Computed values

monoclinic HfNbV<sub>2</sub>O<sub>8</sub> [Cm], Ta<sub>V</sub> (6-fold site), 1 out of 6 / PBEsol / density of states within about 0.4 eV of the Fermi level: 0.274 states/eV per atom / spin polarisation near the Fermi level: 94.49 % / net spin moment of the cell: 9 μB / largest spin moment on one atom: 1.451 μB
tetragonal HfRuPdGa [I-4m2], Ga<sub>Pd</sub><sup>0</sup>, 32 atoms per supercell / r2SCAN / density of states within about 0.4 eV of the Fermi level: 0.386 states/eV per atom
tetragonal Fe<sub>4</sub>AlSi<sub>3</sub> [P4/mmm], V<sub>Fe</sub><sup>0</sup>, 32 atoms per supercell / HSE06 / density of states within about 0.4 eV of the Fermi level: 0.209 states/eV per atom
monoclinic SrBiAs [C2/c], K<sub>Sr</sub>, 1 out of 10 / PBEsol (remark: doubtful) / density of states within about 0.4 eV of the Fermi level: 0.337 states/eV per atom
cubic ZrRuRhGa [F-43m], Ti<sub>Zr</sub>, 1 out of 8 / PBEsol / density of states within about 0.4 eV of the Fermi level: 0.165 states/eV per atom
hexagonal Hf<sub>3</sub>Zr<sub>3</sub>MnSn<sub>2</sub> [P-62m], As<sub>Sn</sub>, 25% As-doped / r2SCAN+rVV10 / density of states within about 0.4 eV of the Fermi level: 0.918 states/eV per atom
trigonal TiMo<sub>3</sub>Si<sub>2</sub>C<sub>6</sub> [P3m1], N<sub>C</sub> (site 5 of 6), 1 out of 24 / LDA (remark: doubtful: the cells may differ in a second way, such as a distortion that only some of them made, so their differences needn't come from the stated change) / density of states within about 0.4 eV of the Fermi level: 0.422 states/eV per atom
orthorhombic Sc<sub>5</sub>Sb<sub>4</sub>Se [Immm], Se<sub>Sb</sub><sup>0</sup> (site 1 of 2), 30 atoms per supercell / PBEsol / density of states within about 0.4 eV of the Fermi level: 0.351 states/eV per atom
AlB2-type titanium diboride [P6/mmm], Al<sub>Ti</sub>, 1 out of 8 / HSE06 / density of states within about 0.4 eV of the Fermi level: 0.101 states/eV per atom
tetragonal TiTaNbRu<sub>3</sub> [P4mm] / PBEsol / density of states within about 0.4 eV of the Fermi level: 0.760 states/eV per atom
orthorhombic USeTe [Pnma], V<sub>U</sub><sup>0</sup>, 24 atoms per supercell / PBEsol / density of states within about 0.4 eV of the Fermi level: 1.855 states/eV per atom / spin polarisation near the Fermi level: 84.03 % / net spin moment of the cell: 10.66 μB / largest spin moment on one atom: 1.624 μB
orthorhombic Sr<sub>2</sub>Au<sub>4</sub>ZnSi<sub>3</sub> [C222] / vdW-DF / density of states within about 0.4 eV of the Fermi level: 0.389 states/eV per atom
monoclinic Ta<sub>3</sub>W<sub>3</sub>Mo [Cm] / vdW-DF-cx / density of states within about 0.4 eV of the Fermi level: 0.639 states/eV per atom
triclinic TiNb<sub>4</sub>WC<sub>4</sub> [P-1], Sc<sub>Ti</sub>, 1 out of 4 / r2SCAN+SOC / density of states within about 0.4 eV of the Fermi level: 0.367 states/eV per atom
SnSi5C3Ge3 [Pmm2], As substituting for C (site 1 of 3), 1 in 12 / PBEsol / density of states within about 0.4 eV of the Fermi level: 0.129 states/eV per atom
hexagonal Sr<sub>3</sub>NiAl<sub>3</sub>Ge<sub>2</sub> [P-62m], Sn<sub>Al</sub>, 11.1% Sn-doped / LDA / density of states within about 0.4 eV of the Fermi level: 0.434 states/eV per atom
orthorhombic Zr<sub>3</sub>GaC [Cmcm] / r2SCAN / density of states within about 0.4 eV of the Fermi level: 0.616 states/eV per atom
tetragonal Sc<sub>2</sub>TiMnSi<sub>2</sub> [P-4m2], Cr<sub>Mn</sub>, 1 out of 4 / r2SCAN (remark: doubtful) / density of states within about 0.4 eV of the Fermi level: 0.607 states/eV per atom / spin polarisation near the Fermi level: -16.72 % / net spin moment of the cell: 5.89 μB / largest spin moment on one atom: 3.229 μB
tetragonal CuNi<sub>5</sub>Te<sub>8</sub> [I-4m2] / rMS-RPBEl / density of states within about 0.4 eV of the Fermi level: 0.609 states/eV per atom
Fe2Ru3CoAl6 [Amm2] / MS-PBEl / density of states within about 0.4 eV of the Fermi level: 0.385 states/eV per atom / spin polarisation near the Fermi level: -38.60 % / largest spin moment on one atom: 1.948 μB
tetragonal Ni<sub>5</sub>Cu<sub>4</sub> [I4/mmm], V<sub>Cu</sub><sup>0</sup>, 27 atoms per supercell / PBEsol / density of states within about 0.4 eV of the Fermi level: 1.421 states/eV per atom / spin polarisation near the Fermi level: -29.72 % / net spin moment of the cell: 4.59 μB / largest spin moment on one atom: 0.395 μB
tetragonal TiNb<sub>7</sub> [I4/mmm], Ta<sub>Nb</sub> (site 2 of 3), 1 out of 28 / PBEsol / density of states within about 0.4 eV of the Fermi level: 1.484 states/eV per atom
monoclinic TaW<sub>3</sub>S<sub>4</sub>Se<sub>4</sub> [Cm], Sb<sub>Se</sub> (site 4 of 4), 1 out of 8 / HSE06+D3(BJ) / density of states within about 0.4 eV of the Fermi level: 0.164 states/eV per atom
rhombohedral ZrAl<sub>8</sub>B<sub>18</sub> [R-3m], two widely spaced dopants / r2SCAN / density of states within about 0.4 eV of the Fermi level: 0.121 states/eV per atom
tetragonal ordered La<sub>3</sub>Sn<sub>0.5</sub>Ge<sub>0.5</sub> [P4/mmm], V<sub>La</sub><sup>0</sup> (next to 8 La and 4 Sn), 32 atoms per supercell / r2SCAN / density of states within about 0.4 eV of the Fermi level: 1.129 states/eV per atom
hexagonal Ru<sub>3</sub>Ir<sub>2</sub> [P-6m2] / r2SCAN+D3(BJ)+SOC / density of states within about 0.4 eV of the Fermi level: 0.859 states/eV per atom
tetragonal Pt<sub>5</sub>Zn [P4/mmm], Pd<sub>Pt</sub> (site 2 of 3), 1 out of 20 / HSE06 / density of states within about 0.4 eV of the Fermi level: 0.763 states/eV per atom
orthorhombic TiMo<sub>3</sub>S<sub>8</sub> [Pmm2], V<sub>S</sub><sup>0</sup> (site 1 of 4), 24 atoms per supercell / r2SCAN+D3(BJ) / density of states within about 0.4 eV of the Fermi level: 0.207 states/eV per atom
tetragonal HfTi<sub>4</sub>N<sub>4</sub> [I4/m], V<sub>Ti</sub><sup>0</sup>, 36 atoms per supercell / HISS / density of states within about 0.4 eV of the Fermi level: 0.294 states/eV per atom
orthorhombic PtAu<sub>4</sub>Ag [Cmc2<sub>1</sub>] / r2SCAN+SOC / density of states within about 0.4 eV of the Fermi level: 0.352 states/eV per atom
1T-TaS2 [P-3m1], Zr substituting for Ta, 25% Zr / HSE06+D3(BJ) / density of states within about 0.4 eV of the Fermi level: 0.314 states/eV per atom
trigonal Co<sub>2</sub>Al<sub>2</sub>Ge [P-3m1], Ge<sub>Al</sub><sup>0</sup>, 30 atoms per supercell / HSE06 / density of states within about 0.4 eV of the Fermi level: 0.394 states/eV per atom